r2SCAN meta-GGA gives MgZrPt [Pnma, #62] a density of electronic states at ε_F of 0.64 per eV per atom.

r2SCAN meta-GGA gives LaPd2PtSi [I4mm] an average atomic basin volume of lanthanum from Bader analysis of 20.0 Å3, an average atomic basin volume of palladium from Bader analysis of 19.1 Å3, an average atomic basin volume of platinum from Bader analysis of 23.5 Å3 and an average atomic basin volume of silicon from Bader analysis of 11.9 Å3.

r2SCAN meta-GGA gives Au₄Zn₄Sn [I4/m, #87] a plasma frequency ω_p of 7.12 eV, a root-mean-square Fermi velocity of 10.8 ×10⁵ m/s, a product of electrical resistivity ρ and carrier mean free path λ of 10.9 ×10⁻¹⁶ Ω m², an ω_p,min of 7.04 eV, a maximum Drude plasma frequency of 7.29 eV and an electrical resistivity times electron mean free path (ρ·λ) for transport along the best axis of 10.7 ×10⁻¹⁶ Ω m².

r2SCAN meta-GGA gives Pd₅CuIn₂ [Pbam, #55] a distance between the nearest palladium and copper atoms of 2.64 angstrom and a distance between the nearest palladium and indium atoms of 2.74 angstrom.

r2SCAN meta-GGA gives PbTcF₆ [C2/m, #12] a cell volume per atom of 18.4 Å^3/atom.

r2SCAN meta-GGA gives Ti₆AlSn [P6̄m2, #187] (remark: metallic, and in good metals electrons carry most of the heat) a K/G of 3.16, a P-wave velocity V_P of 5.81 km/s, a shear wave velocity of 2.74 km/s, a Debye velocity of 3.09 km/s, a Debye temperature of 356 K and a κ_ph,min of 0.94 W/(m·K).

r2SCAN+rVV10 gives K3NpCl6 [P21/c] a cell volume per atom of 31.1 Å^3/atom.

r2SCAN meta-GGA predicts that Ba3Al11 [Immm] has a real part of the dielectric function at 633 nm of -5.4 and an imaginary part of the dielectric function at 633 nm of 28.

r2SCAN meta-GGA gives Pd5Zn3 [Cmmm] an elastic stiffness constant C44 of 54.7 GPa, an elastic stiffness constant C55 of 85.8 GPa and an elastic stiffness constant C66 of 81.4 GPa.

r2SCAN+rVV10 predicts that BiSn₄S₇ [Cm, #8] has an elastic stiffness constant C46 of -3.9 GPa.

r2SCAN meta-GGA predicts that Ni7Sn [Fm-3m] has an unscreened free-electron (Drude) plasma energy of 3.90 eV, a lowest plasmon energy ħω_pl of 16.10 eV, a Q_LSP (−ε′/ε″) at 633 nm of 0.44, a solar absorptance at zero transmittance of 31 %, a visible light transmission (VLT) through a 10 nm film of 24 % and a mean interband ε″ (800–2500 nm) of 63.

r2SCAN meta-GGA predicts that CrPdAs [Pnma, #62] has a μ_Cr of 3.32 μ_B, a μ_Pd of -0.13 μ_B and a μ_As of -0.20 μ_B.